First-principles data

According to GGA-PBE, HfTiNbN3 (010) in #44 (d_slab = 8.7 Å) (remark: doubtful: it includes the strain energy of another functional's geometry) has a surface formation energy of 1.41 J m⁻². When InP (F-43m) is measured, the band gap is 1.29 eV (298 K). According to GGA-PBE, zinc-blende InP in #216 has a calculated widest DOS gap near the Fermi level E_F of 0.444 eV and a calculated HOMO-LUMO gap of 0.444 eV. At the GGA-PBE level, CuInSSe (11-20) in #160 (d_slab = 4.0 Å) shows a CBM depth below vacuum of 4.05 eV. At the RPBE level, the (100) surface of HfTiO4 in C2/m (15.1 Å film) (remark: doubtful: it includes the strain energy of another functional's geometry) shows a surface formation energy of 0.75 J m⁻². At the GGA-PBEsol level, hcp Ni (10-10) (d_slab = 4.2 Å) shows an electronic DOS in a window of about ±0.2 eV centered on the Fermi energy of 2.032 states/eV per atom, a spin polarisation in the vicinity of the Fermi level of -81.92 % and a largest local spin magnetic moment μ_spin of 0.698 Bohr magnetons. At the GGA-PBEsol level, Pt2Co3Ni3 in #12 shows an average bond length from Ni to its 12 closest atoms of 2.555 Å and an average bond length from Co to its 12 closest atoms of 2.555 Å. At the SevenNet-l3i5+D3(BJ) (machine-learned potential) level, a neutral calcium-on-lithium antisite in Li2CaSiO4 in #121 (32-atom supercell, elemental reference states) shows a defect formation energy of 2.17 eV. At the r2SCAN meta-GGA level, Li3Ag in #225 shows an electronic DOS in a window of about ±0.4 eV centered on the Fermi energy of 0.343 states/eV per atom. According to GGA-PBE, a free-standing 2D crystal of CdI2-type HfS2 (4-layer slab) has an ionization potential (IP) of 6.49 eV. At the GGA-PBE level, ZrCoH3 (100) in #63 (d_slab = 5.3 Å) shows a surface formation energy of 1.84 J m⁻². At the HSE03 level, a free-standing 2D crystal of Tl2O in #166 (4-layer slab) shows a calculated band gap of 1.09 eV. According to GGA-PBE, tellurium-site iodine in rock-salt SrTe in #225 (on 1 of 16 sublattice sites) has a unit-cell parameter a of 6.710 Å, a doped-site bond distance d_avg, averaged over the 6 nearest neighbours of 3.467 Å and a per-atom volume change ΔV/V_0 of -0.346 %.